{"formula": "KUF6", "sg": "No. 148", "case": "(11-20) surface plane, 7.7 Å thick film", "xc": "HISS", "electron affinity [eV]": 4.23}
{"formula": "TiVO4", "sg": "No. 19", "xc": "HSE12s", "computed band gap [eV]": 3.00}
{"formula": "AgHgSI", "sg": "P212121", "case": "(010) surface, 7.6 Å film", "xc": "HSEsol", "computed band gap [eV]": 2.81}
{"formula": "Pt6Ni2Al", "sg": "No. 12", "xc": "N12", "net magnetic moment [μB per atom]": 0.10}
{"formula": "H3OBr", "case": "neutral vacancy on the Br sublattice in a sheet, 35-atom host supercell", "xc": "DFT (r2SCAN)", "remark": "doubtful", "electron affinity [eV]": 2.78}
{"formula": "CaHfIrGa", "sg": "F-43m", "xc": "DFT-PBEsol", "hole mass (harmonic mean over directions) [m_e]": 0.561, "shear modulus (Hill average) [GPa]": 58.52, "Young's modulus (Hill average) [GPa]": 153.3, "elastic constant C11 [GPa]": 189.2, "elastic constant C12 [GPa]": 107.1, "elastic constant C44 [GPa]": 74.25}
{"formula": "La2BiO5", "sg": "No. 5", "case": "S incorporated on the O sublattice (site 2 of 5), 1 out of 20", "xc": "hybrid DFT (HSE06)", "lattice constant a [Å]": 5.748, "lattice constant b [Å]": 17.13, "lattice constant c [Å]": 5.672, "mean distance from the doped site to its 4 nearest neighbours [Å]": 2.703, "change in volume per atom [%]": 3.456}
{"formula": "ordered In0.75Ga0.25Se", "sg": "No. 8", "xc": "PET-OMAD-S+D3(BJ) (machine-learned potential)", "formation energy [eV per atom]": -0.44}
{"formula": "Co3Pd", "case": "(0001) surface slab, thickness ~8 Å, W replacing the outermost Pd atoms", "xc": "DFT (LDA)", "net magnetic moment [μB per atom]": 0.85}
{"formula": "Sr2Ca2Bi2S", "sg": "No. 139", "case": "(100) surface plane, 7.8 Å thick film", "xc": "DFT (r2SCAN)", "mean distance to the nearest neighbour [Å]": 2.949, "distance between the film's outermost nuclei [Å]": 5.670, "shortest distance between two atoms [Å]": 2.613}
{"formula": "CdInGaO4", "sg": "Cm", "case": "N substituting for O (next to 2 Cd, 1 Ga and 1 In), 1 in 16", "xc": "DFT-PBEsol", "computed gap between filled and empty levels [eV]": 0.112}
{"formula": "Ti3Al7", "sg": "No. 12", "xc": "MACE-MPA-0 (machine-learned potential)", "volume [Å³ per atom]": 15.7}